Calculated properties

Mg5SeS2Te2 in Imm2 was studied in MS0, where its formation energy equals -1.28 eV/atom.
Within r²SCAN+D3(BJ)-ATM, BiSc3S2Te4 in R3m is found to have a formation energy of -1.26 eV/atom.
Within SevenNet-0 (machine-learned potential), ZnLaLuSiO6 in R3 is found to have a formation energy of -2.86 eV/atom.
Within r²SCAN, NbRuSi2 in P4/nmm is found to have a formation energy of -0.39 eV/atom.
Within TM, Sr2Fe2OS2Br2 in I4/mmm (remark: doubtful: it includes the strain energy of another functional's geometry) is found to have a formation energy of -1.34 eV/atom.
Zr3Ti3Ge2Si in P-62m was studied in r²SCAN, where its formation energy equals -0.86 eV/atom.
Within r²SCAN+rVV10, Mn3HgTe4 in R3m (remark: not the ground state; doubtful: it includes the strain energy of another functional's geometry) is found to have a formation energy of -0.42 eV/atom.
Within r²SCAN, Na2CdSnS3Se in Cm is found to have a formation energy of -0.92 eV/atom.
YV2Sn2 in I4/mmm was studied in OFR2, where its formation energy equals -0.20 eV/atom.
Within PET-OMAD-S (machine-learned potential), YCd2 in P6/mmm is found to have a formation energy of -0.39 eV/atom.
TaIr2Ni in P4/mmm was studied in PET-OMat-S (machine-learned potential), where its formation energy equals -0.55 eV/atom.
Within r²SCAN, Cr7Ge in Pm-3 is found to have a formation energy of 0.26 eV/atom.